Computed values

W substituting for Rh at the (110) antiphase boundary in cubic RhAl [Pm-3m] (with a shift of 1/2[1-11], after sliding sideways from the ideal structure) was studied in r²SCAN (remark: not checked against measurements; the reference site may not be converged; the guest's magnetic state differs between sites), where its segregation energy at the site closest to the fault plane (negative = bound) equals 0.005 eV.